Computed values

YScAl4N6 (Cm), nitrogen-site germanium (site 2 of 4), site fraction 1/18 / RPBE (remark: doubtful: it includes the strain energy of another functional's geometry) / substitution energy E_sub: 6.00 eV
SnSi5C6 (R3), carbon-site boron (site 4 of 4), site fraction 1/12 / PBE / substitution energy E_sub: 1.46 eV
SiGe (I212121), silicon-site indium (site 2 of 2), site fraction 1/16 / WC (remark: doubtful: it includes the strain energy of another functional's geometry) / substitution energy E_sub: 0.94 eV
monoclinic strontium chromate(VI), strontium-site barium, site fraction 1/4 / PBEsol / substitution energy E_sub: -0.01 eV
BZO (BaZrO3) (I4/mcm), zirconium-site antimony, site fraction 1/6 / MACE-MPA-0 (machine-learned potential) / substitution energy E_sub: 6.10 eV
SnPbTe2 (R-3m), tellurium-site bismuth, site fraction 1/14 / r2SCAN+rVV10 / substitution energy E_sub: 1.32 eV
TaSiC2 (P3m1), As substituting for C (next to 3 Si and 1 Ta), 1 in 18 / MACE-MPA-0 (machine-learned potential) / substitution energy E_sub: -0.15 eV
NbWS2Se2 (P-6m2), sulfur-site fluorine, site fraction 1/8 / PET-MAD-S 1.6 (machine-learned potential) (remark: doubtful: it includes the strain energy of another functional's geometry) / substitution energy E_sub: -2.38 eV